DFT results

At the rev-vdW-DF2 level, the surface reaction CH<sub>3</sub>CH(CH<sub>3</sub>)OH(ad) → CH<sub>3</sub>CH(CH<sub>3</sub>)O(ad) + H(ad) on ethylbenzene-modified Mo(110) (1.7 molecules nm⁻²) (1.75 nm² cell, PhEt: ethylbenzene) (remark: the search may have missed a lower arrangement of the layer) shows an O-H bond length in the transition state (breaking bond) of 1.19 angstrom, an imaginary frequency of the transition state (magnitude, rigid slab) of 1139 cm^-1, a net Bader charge of the adsorbate at the transition state of -0.40 e and a ZPE(TS) − ZPE(reactant state) of -0.17 eV.
According to rev-vdW-DF2, the elementary step CH<sub>3</sub>OH* → CH<sub>3</sub>O* + H* on F-covered Rh(111) with 11.9 preadsorbed F atoms per nm² (lateral cell area: 1.01 nm²) has an O-H bond length in the transition state (breaking bond) of 1.69 angstrom, an imaginary frequency of the transition state (magnitude, rigid slab) of 550 cm^-1, a net Bader charge of the adsorbate at the transition state of 0.03 e and a ZPE(TS) − ZPE(reactant state) of -0.22 eV.
According to rev-vdW-DF2, the reaction OOH* → O2* + H* on Pt(111) has an O-H bond length in the transition state (breaking bond) of 1.45 angstrom, an imaginary frequency of the transition state (magnitude, rigid slab) of 812 cm^-1, a net Bader charge of the adsorbate at the transition state of -0.38 e and a ZPE(TS) − ZPE(reactant state) of -0.16 eV.
According to rev-vdW-DF2, CH<sub>3</sub>OH* → CH<sub>3</sub>O* + H* on Hf/N-terminated HfN(100) has an O-H bond length in the transition state (breaking bond) of 1.25 angstrom, an imaginary frequency of the transition state (magnitude, rigid slab) of 1114 cm^-1, a net Bader charge of the adsorbate at the transition state of -0.20 e and a ZPE(TS) − ZPE(reactant state) of -0.15 eV.